Simulation summary

antiperovskite Sr3SnO [Pm-3m] / HSE06 / calculated band gap E_g: 0.20 eV
InGa2AsSb2 [Cm] / r2SCAN / unit-cell parameter a: 14.35 Å / b-axis lattice constant: 4.321 Å / cell parameter along the c axis: 6.121 Å / density ρ: 5.529 g/cm3 / ⟨d_NN⟩: 2.569 Å / ∠(a, c) of the conventional cell: 115.0 deg
CaIrGa4 [Pmma], (001) surface, 20.7 Å film / optB88-vdW / vacuum work function: 3.44 eV
Mg5Y [R32], (10-10) facet, film thickness 8.0 Å / vdW-DF-C09 (remark: doubtful: it includes the strain energy of another functional's geometry) / γ_surf: 1.04 J/m2
W3Mo [Fm-3m], Re substituting for W (next to 8 W), 1 in 24 / r2SCAN (remark: doubtful) / DOS within ~0.4 eV of E_F: 0.539 states/eV per atom
PdAu4Ag4 [I4/mmm] / HSE06 / DOS within ~0.2 eV of E_F: 0.206 states/eV per atom
TaCoAl5 [P4/mmm], Ir substituting for Co, 1 in 4 / r2SCAN+rVV10 / substitution energy: -0.99 eV
Ti2Fe2Rh2GaAl [P-4m2], neutral Ti_{Fe}, 32-atom simulation cell, with respect to the elemental phases / PBEsol / formation energy E_f: 1.29 eV
AuAgSn2 [P21/m], (010) facet, film thickness 6.5 Å / sX-LDA (remark: doubtful: the k-mesh, or the interpolation on it, may be too coarse) / vacuum work function: 4.42 eV
CaAuIn [Pnma], (100) facet, film thickness 10.9 Å / PBEsol / γ_surf: 0.91 J/m2
Rb2CaNiF6 [Fm-3m], neutral Ca_{Rb}, supercell of 30 atoms / r2SCAN+rVV10 / calculated largest gap near E_F: 1.817 eV / calculated energy separation between the highest filled and lowest empty states: 0.000 eV
scandium monoantimonide [P63/mmc], neutral Ar_{i}, supercell of 32 atoms / r2SCAN / DOS within ~0.4 eV of E_F: 0.199 states/eV per atom
MgCd2Sn3O6 [P1], Ga_{Cd} (site 1 of 2), 1 in every 4 substituted / PET-OMat-S+D3(BJ) (machine-learned potential) / substitution energy: -0.56 eV
Hf2TiTe6 [P-3m1], I_{Te} (site 1 of 3), 1 in every 24 substituted / r2SCAN / DOS within ~0.4 eV of E_F: 0.360 states/eV per atom
Ba3Sr3Ge2O2 [R-3m] / r2SCAN / G_Hill: 33.78 GPa / VRH-averaged elastic modulus E: 81.48 GPa / single-crystal elastic constant C11: 90.55 GPa / single-crystal elastic constant C12: 22.81 GPa / single-crystal elastic constant C13: 25.01 GPa / single-crystal elastic constant C33: 88.96 GPa
Ti2N2S [Cmc21] / LDA / atomic volume: 16.8 Å³/atom
CsBrF [I4/mmm] / SevenNet-l3i5 (machine-learned potential) / B_0: 13 GPa
Ta2V2Cr3W5Mo4 [I-42m] / MACE-MPA-0 (machine-learned potential) / G_Hill: 97.49 GPa / VRH-averaged elastic modulus E: 264.6 GPa / largest normal-mode wavenumber at the simulation cell's Brillouin-zone center: 276.3 cm⁻¹ / energy of mixing ΔE_mix (reference states: TaVW4Mo2 and TaVCr4Mo2, both in space group P-4m2): 40.41 meV atom⁻¹ / polycrystalline Poisson's ratio ν (Hill average): 0.357 / polycrystalline longitudinal sound velocity: 5.761 km/s
C54 titanium disilicide, substitutional K on the Ti site, 12.5% K substitution / r2SCAN / DOS within ~0.4 eV of E_F: 0.395 states/eV per atom
ScAgSe2 [P-3m1], (10-10) surface, 16.7 Å film / r2SCAN / calculated smallest valence-to-conduction band gap at the same k-point: 1.097 eV
ZrTiTe4 [P2/m], neutral N_{i}, supercell of 48 atoms / r2SCAN+D3(BJ) / DOS within ~0.4 eV of E_F: 0.311 states/eV per atom
CaZn3Al [I4mm] / r2SCAN / formation energy: -0.24 eV/atom
SrAl2Te4 [Cccm], Sb_{Te} (site 2 of 2), 1 in every 24 substituted / DD-r2SCANH / calculated energy separation between the highest filled and lowest empty states: 1.193 eV / total spin moment m_s of the cell: 1 Bohr magnetons / maximum site-projected spin moment: 0.484 Bohr magnetons
HgAlSCl [P3m1] / PBEsol (remark: doubtful: it relaxed to a cell whose proportions differ from the given one's by over 8%) / atomic volume: 26.0 Å³/atom
SrPt3Si2 [P63/mmc], Co_{Pt} (7-fold site), 1 in every 18 substituted / HSE06 (remark: doubtful) / DOS within ~0.4 eV of E_F: 0.363 states/eV per atom
HfWAg [P4/nmm] / PBEsol / calculated band gap E_g: 0.00 eV
LaGa3 [P63/mmc], Si_{Ga}, 1 in every 18 substituted / AM05 (remark: doubtful: it includes the strain energy of another functional's geometry) / substitution energy: 0.09 eV
MgFeBi2O6 [R3], Sb substituting for Bi (site 2 of 2), 1 in 8 / PBEsol / DOS within ~0.4 eV of E_F: 0.300 states/eV per atom / electron spin polarization in an energy window around E_F: -80.84 % / total spin moment m_s of the cell: 16 Bohr magnetons / maximum site-projected spin moment: 3.763 Bohr magnetons
A15 Ti3Au, Ni_{Ti}, 1 in every 24 substituted / HSE06 (remark: doubtful: it includes the strain energy of another functional's geometry) / substitution energy: 0.41 eV
SrCo2Ga5 [Immm], (100) facet, film thickness 7.9 Å / HSE06 / DOS within ~0.2 eV of E_F: 0.521 states/eV per atom
Y4SnTe4 [C2/m], Cd substituting for Y (next to 1 Sn and 5 Te), 12.5% Cd / LDA / DOS within ~0.4 eV of E_F: 0.261 states/eV per atom
TiTa2Ru4Al [R-3m], (11-20) facet, film thickness 4.3 Å / PBEsol / DOS within ~0.2 eV of E_F: 0.615 states/eV per atom